Computed values

Formula & Symmetry & Functional & Atomisation energy per atom calculated with AFQMC [eV per atom] & Correlation share of E$_{coh}$ [%] \\
\hline
MgCdO2 & I41/amd & AFQMC on cohesion (with the RPA's size correction) & 4.113 & 40 \\